DFT results

Task: estimate the GGA-PBE result for YAlN2 (R3m).
Answer: mean electron mass 0.24 electron masses